DFT results

At the r2SCAN level, Nb₂Cr₂C₃ [#166] shows an E_form of -0.34 eV per atom.

At the r²SCAN+rVV10 level, a (10-10)-oriented surface of Hf₃SiC₂ [#194] shows an electron work function of 3.45 eV.

According to r2SCAN, Nd₂Pt₃P [#69] (remark: 4f moments left out) has a magnetization M of 0.00 μ_B/atom.

At the r2SCAN level, a (111)-oriented surface of Ru₃Si₇ [#229] shows a specific surface energy of 1.29 J/m^2.